{"compound": "MgCu2-type SrAl2", "system": "V(Sr)^0 center, 24-atom simulation cell", "method": "BLYP", "density of states within about 0.4 eV of the Fermi level [states/eV per atom]": 0.543}
{"compound": "Ti2NbCN2", "space_group": "Imm2", "method": "LDA+SOC", "density of states within about 0.4 eV of the Fermi level [states/eV per atom]": 0.378}
{"compound": "L12 ScPd3", "method": "DFT-PBE", "remark": "doubtful", "density of states within about 0.4 eV of the Fermi level [states/eV per atom]": 0.523}
{"compound": "C15 ZrV2", "system": "neutral vanadium on the Zr site, 24-atom simulation cell", "method": "rSCAN", "remark": "doubtful", "density of states within about 0.4 eV of the Fermi level [states/eV per atom]": 1.697}
{"compound": "ordered Hf0.8Zr0.2N", "space_group": "#71", "method": "DFT-PBE", "density of states within about 0.4 eV of the Fermi level [states/eV per atom]": 0.304}
{"compound": "Hf2SSeTe2", "space_group": "#8", "system": "P(S) center, 1-in-6 replacement", "method": "PBE+D3(BJ)", "density of states within about 0.4 eV of the Fermi level [states/eV per atom]": 0.190}
{"compound": "ordered Si0.5Ge0.25Sn0.25", "space_group": "#156", "system": "Bi(Sn) center, with 25% bismuth", "method": "revTPSS", "density of states within about 0.4 eV of the Fermi level [states/eV per atom]": 0.211}
{"compound": "C15 CaPt2", "space_group": "#227", "system": "Hf(Ca) center, 1-in-8 replacement", "method": "optB88-vdW", "density of states within about 0.4 eV of the Fermi level [states/eV per atom]": 0.617}
{"compound": "W2VMoSi8", "space_group": "#2", "method": "DFT-PBEsol", "density of states within about 0.4 eV of the Fermi level [states/eV per atom]": 0.248, "energy of mixing from WMoSi4 and WVSi4 in the C2/m structure [meV/atom]": 0.412}
{"compound": "BaSn3", "space_group": "#194", "system": "N(i)^0 center, 24-atom simulation cell", "method": "LAK", "density of states within about 0.4 eV of the Fermi level [states/eV per atom]": 0.366}
{"compound": "TiMoRh3Co3", "space_group": "#99", "method": "DFT-PBEsol", "density of states within about 0.4 eV of the Fermi level [states/eV per atom]": 0.880}
{"compound": "TiRu2NbO8", "space_group": "#35", "system": "V(Ru)^0 center (site 2 of 2), 24-atom simulation cell", "method": "DFT-PBEsol", "density of states within about 0.4 eV of the Fermi level [states/eV per atom]": 0.496}
{"compound": "Co3NiSi8", "space_group": "#221", "method": "SCAN", "density of states within about 0.4 eV of the Fermi level [states/eV per atom]": 0.234}
{"compound": "ordered W0.5Mo0.5C", "space_group": "#25", "method": "DFT-PBE", "density of states within about 0.4 eV of the Fermi level [states/eV per atom]": 0.190}
{"compound": "ZrMoN2", "space_group": "#187", "system": "Zr(Mo)^0 center, 36-atom simulation cell", "method": "DFT (LDA)", "density of states within about 0.4 eV of the Fermi level [states/eV per atom]": 0.249}
{"compound": "tetragonal WSi2", "space_group": "#139", "system": "at a (001) biaxial strain of -3.6%", "method": "MS2", "density of states within about 0.4 eV of the Fermi level [states/eV per atom]": 0.147}